Calculated properties

formula, space group, case, theory, remark, elastic strain energy [meV per atom]
In₈SnPb, "C2/m, No. 12", -1.6% biaxial strain in the (010) plane, HSE06, "doubtful: the k-mesh, or the interpolation on it, may be too coarse", 2.416